Calculated properties

formula  theory  remark  0 K thermochemical limit for the reaction [eV]
the gas-phase dissociative electron attachment e⁻ + AuS → Au + S⁻  CCSD(T)//ωB97X-D3(BJ)  not checked against measurements; includes a large, rough spin-orbit shift  0.63
gas-phase dissociative electron attachment e⁻ + SiF2(OEt) → SiF2⁻ + OEt  B2GP-PLYP-D3(BJ)//ωB97X-D3(BJ)  not checked against measurements; a structure keeps a stray imaginary mode  2.65